{"formula": "ZrPt3", "sg": "R-3m", "xc": "r2SCAN", "density [g/cm^3]": 17.25, "energy above the lowest-energy combination of other phases [meV/atom]": 7, "cohesive energy of the solid [eV/atom]": 6.79, "electronic DOS g(EF) [per eV per atom]": 0.16}
{"formula": "Mg3Mo2O8F2", "sg": "R-3m", "xc": "r2SCAN+rVV10", "density [g/cm^3]": 3.19, "cohesive energy of the solid [eV/atom]": 5.47}
{"formula": "MnS2", "sg": "P42/nmc", "expt.": "MnS2 (Pa-3): density = 3.46 g/cm³", "xc": "r2SCAN+rVV10", "density [g/cm^3]": 3.15, "energy above the lowest-energy combination of other phases [meV/atom]": 427, "cohesive energy of the solid [eV/atom]": 3.58, "electronic DOS g(EF) [per eV per atom]": 0.46}
{"formula": "Ca2HfMnC2N2", "sg": "P63/mmc", "xc": "r2SCAN", "density [g/cm^3]": 5.99, "energy above the lowest-energy combination of other phases [meV/atom]": 61, "cohesive energy of the solid [eV/atom]": 5.77, "electronic DOS g(EF) [per eV per atom]": 0.10}
{"formula": "Cu2MgSiTe4", "sg": "C2", "xc": "r2SCAN+rVV10", "density [g/cm^3]": 5.23, "energy above the lowest-energy combination of other phases [meV/atom]": 42, "cohesive energy of the solid [eV/atom]": 3.41, "electronic DOS g(EF) [per eV per atom]": 0.07}
{"formula": "Sb14B19N19Te14S7", "sg": "P3", "xc": "r2SCAN+rVV10", "density [g/cm^3]": 4.78, "energy above the lowest-energy combination of other phases [meV/atom]": 39, "cohesive energy of the solid [eV/atom]": 4.99}
{"formula": "LiHf2O3(BO3)", "sg": "Pc", "xc": "r2SCAN", "density [g/cm^3]": 7.76, "cohesive energy of the solid [eV/atom]": 6.97}
{"formula": "HfTaMoSe6", "sg": "P3", "xc": "r2SCAN+rVV10", "density [g/cm^3]": 7.46, "energy above the lowest-energy combination of other phases [meV/atom]": 82, "cohesive energy of the solid [eV/atom]": 5.14, "electronic DOS g(EF) [per eV per atom]": 0.27}